Simulation summary

When a silver-on-silicon substitution (AgSi) in 4H-carborundum (4H polytype, charge -1, spin 1, on the hexagonal site of Si, about C3v symmetry) is calculated with r2SCAN on HSE06 geometries, the combined contribution of all silver atoms to the net spin magnetisation is 0.34 electrons, the combined contribution of all carbon atoms to the net spin magnetisation is 1.53 electrons and the combined contribution of all silicon atoms to the net spin magnetisation is 0.13 electrons.